crystal; space group; case; functional; remark; three-axis average of the transverse orbital MR at a field-mean free path product of 100 T nm [%]; three-axis average of the transverse orbital MR at a field-mean free path product of 1000 T nm [%]; relative resistivity change from orbital motion in a longitudinal magnetic field, averaged over three axes at Bℓ = 100 T nm [%]; relative resistivity change from orbital motion in a longitudinal magnetic field, averaged over three axes at Bℓ = 1000 T nm [%]
hexagonal LaPd5; P6/mmm; crystal structure from r2SCAN; r²SCAN with spin–orbit coupling + Boltzmann transport with a constant mean free path; not checked against measurements; 2.7; 58; 1.5; 25
skutterudite LaRu4Sb12; -; crystal structure from r2SCAN; r²SCAN + Boltzmann transport with a constant mean free path; not checked against measurements; 2.0; 62; 1.3; 28
tetragonal Nb5O9Sr2; P4/mmm; crystal structure from r2SCAN; HSE06 + Boltzmann transport with a constant mean free path; not checked against measurements; 0.63; 50; 0.004; 0.090
vanadium aluminum carbide MAX phase; P6_3/mmc; crystal structure from r2SCAN; LAK + Boltzmann transport with a constant mean free path; not checked against measurements; 0.83; 26; 0.38; 10
tetragonal As2CaRu2; I4/mmm; crystal structure from r2SCAN; HSE06 + Boltzmann transport with a constant mean free path; not checked against measurements; 0.35; 14; 0.14; 5.2
trigonal Cu2LiP2Y; P-3m1; crystal structure from r2SCAN; r²SCAN + Boltzmann transport with a constant mean free path; not checked against measurements; 2.2; 110; 0.84; 26
B2 CuSc; -; crystal structure from r2SCAN; r²SCAN + Boltzmann transport with a constant mean free path; not checked against measurements; 0.81; 18; 0.35; 6.5
orthorhombic CaGe2Li; Pnma; geometry optimized at the r²SCAN level, axis convention b < a < c; r²SCAN + Boltzmann transport with a constant mean free path; not checked against measurements; 0.54; 20; 0.20; 5.6
orthorhombic GeLuPt; Pnma; geometry optimized at the r²SCAN level, axis convention b < a < c; HSE06 + Boltzmann transport with a constant mean free path; not checked against measurements; 2.2; 46; 1.3; 24
YNiAl3; Pnma; r2SCAN structure, axes b < a < c; LAK + Boltzmann transport with a constant mean free path; not checked against measurements; 2.0; 44; 0.66; 12
orthorhombic Ca7N2Tl3; Cmmm; at the r2SCAN equilibrium geometry, lattice constants ordered c < a < b; PBEsol + Boltzmann transport with a constant mean free path; not checked against measurements; 2.8; 50; 0.74; 7.9
Lu5In3; P63/mcm; r2SCAN structure; HSE06 + Boltzmann transport with a constant mean free path; "not checked against measurements; a lower, magnetic state may exist"; 3.9; 99; 1.8; 28
LaPd; Cmcm; r2SCAN structure, axes a < c < b; HSE06 + Boltzmann transport with a constant mean free path; not checked against measurements; 1.2; 28; 0.67; 18
δ-zirconium dihydride; -; crystal structure from r2SCAN; r²SCAN with spin–orbit coupling + Boltzmann transport with a constant mean free path; "not checked against measurements; the lattice has imaginary phonons at 295 K in one or more functionals"; 0.55; 31; 0.30; 11
hafnium indium carbide MAX phase; P6_3/mmc; crystal structure from r2SCAN; PBEsol + Boltzmann transport with a constant mean free path; not checked against measurements; 1.3; 51; 0.23; 4.7
monoclinic Ga9Ni13; C2/m; structure optimized with r2SCAN, axes chosen so that a > c > b; LAK + Boltzmann transport with a constant mean free path; not checked against measurements; 2.6; 61; 1.2; 22
Hf2Ni2Sn; P4/mbm; r2SCAN structure; HSE06 + Boltzmann transport with a constant mean free path; not checked against measurements; 1.2; 30; 0.88; 18
K2Mg5Sn3; I4/mmm; r2SCAN structure; PBEsol + Boltzmann transport with a constant mean free path; not checked against measurements; 5.6; 120; 2.8; 36
hexagonal Lu5NiPb3; P6_3/mcm; crystal structure from r2SCAN; PBEsol + Boltzmann transport with a constant mean free path; not checked against measurements; 6.5; 140; 3.9; 51
hexagonal Hf5Sn4; P6_3/mcm; crystal structure from r2SCAN; r²SCAN + Boltzmann transport with a constant mean free path; not checked against measurements; 4.7; 90; 2.1; 26
hexagonal titanium diboride; -; crystal structure from r2SCAN; HSE06 + Boltzmann transport with a constant mean free path; not checked against measurements; 2.3; 90; 1.8; 48
orthorhombic CaIn2Ni; Cmcm; r2SCAN cell and atomic positions, with b > c > a; PBEsol + Boltzmann transport with a constant mean free path; not checked against measurements; 2.4; 51; 0.85; 19
hexagonal NiScSn; P-62m; crystal structure from r2SCAN; r²SCAN with spin–orbit coupling + Boltzmann transport with a constant mean free path; not checked against measurements; 1.3; 53; 0.57; 22
Na2Au; I4/mcm; r2SCAN structure; HSE06 + Boltzmann transport with a constant mean free path; not checked against measurements; 2.2; 49; 1.2; 16